Calculated properties

compound	system	method	remark	result
ferroelectric orthorhombic HfO2	complex of the O self-interstitial and an interstitial H atom (O_i–H_i), charge -1, at a 3-fold site of O, C1 symmetry, local vibrational mode: the 3rd highest of 3, a bend or wag of H across its bond to O	PBEsol at r²SCAN's lattice	-	ν_harm 919 1/cm
α-cristobalite SiO2(101) with 4.9 single silanols per nm²	band of the rock of CH3 bonded to O (6 modes per cell) at the reacting site before the step O-Hf(OMe)3* + H2S → O-Hf(OMe)2(SH)* + MeOH (earlier: Hf(OMe)4 monomer binds at O-H and loses OMe as MeOH), 1.6 nm² cell	DFT-PBEsol	such values missed their lab check in r2SCAN+rVV10	intensity-weighted band centre (harmonic) 1133 1/cm